First-principles data

Ge4 K8 O17 Zn4 [#4]
functional: r²SCAN
net magnetic moment μ: 0.0 Bohr magnetons per atom

ordered In0.5Ga0.5As [#122]
functional: the study of doping limits (r2SCAN+rVV10, against HSE06's band edges)
n-type doping limit below the CBM: -0.75 eV

BaCuO2 [Cmcm]
functional: r2SCAN+U+rVV10
theoretical density: 5.95 g/cc
energy relative to the most stable decomposition products: -16 meV/atom

Ag1 Ba1 F1 Te1 [#123]
functional: G0W0 with spin-orbit coupling
calculated VBM–CBM gap: 1.7 eV

Ac3Cu4Si4 [Immm], (001) surface
functional: GGA-PBEsol
E_vac − E_F: 2.4 eV

Al6 Mg1 O16 Sc4 [#5]
functional: HSE
calculated E_g (direct): 5.47 eV

O6 Ru1 Sr2 Tl1 [#14]
functional: r²SCAN
atomic volume: 14 Å³/atom

Mn4Ni6CuGe6 [Im-3m]
functional: r²SCAN
theoretical density: 7.76 g/cc
energy relative to the most stable decomposition products: 75 meV/atom
E_coh: 4.22 eV/atom
density of states at the Fermi energy: 0.45 per eV per atom

Cu1 K1 O2 [#62]
functional: r2SCAN+U
E_f: -1.1 eV/atom

Ca2 Cu2 Ni1 [#63]
functional: r²SCAN
theoretical density: 4.36 g/cc
energy relative to the most stable decomposition products: 69 meV/atom
E_coh: 3.37 eV/atom
density of states at the Fermi energy: 0.41 per eV per atom

In4SbTe3 [I4/mmm]
functional: r2SCAN+rVV10
G: 25 GPa
Young's modulus (Y): 64 GPa

AlZrF7 [P21/c], (10-2) surface
functional: r²SCAN
specific surface energy: 0.8 J/m2

Cs3AsSe4 [Pnma]
functional: HSE06+D3
calculated VBM–CBM gap: 2.5 eV

B3 Ba4 La1 O9 Te1 [#20]
functional: r2SCAN+rVV10
atomic volume: 17 Å³/atom

Ca4 O9 Ta2 [#165]
functional: r²SCAN
calculated E_g (direct): 5.09 eV

Ag1 Au11 In4 Pd20 Ti4 [#10]
functional: r²SCAN
calculated VBM–CBM gap: 0.0 eV

La4 O24 Re1 W5 [#1]
functional: HSE
E_f: -2.6 eV/atom

Cu2NiTe2 [P21/m]
functional: r²SCAN
bulk modulus B: 61 GPa

KAc3GeTe3 [R3m]
functional: HSE
calculated E_g (direct): 0.52 eV
calculated E_g (with SOC): 0.49 eV

Li8TlPb2BiO12 [P2]
functional: r²SCAN
bulk modulus B: 91 GPa

Be1 F4 Sn1 [#62]
functional: r2SCAN+rVV10
atomic volume: 14 Å³/atom

TcIn15Al16Sb31Te [Cm]
functional: r2SCAN+rVV10
theoretical density: 5.04 g/cc
E_coh: 3.23 eV/atom

Bi1 Se3 Sn1 [#11]
functional: r2SCAN+rVV10
G: 12 GPa
Young's modulus (Y): 33 GPa

Zr3Ni3InSb2 [Imm2]
functional: DFT-LDA
atomic volume: 18 Å³/atom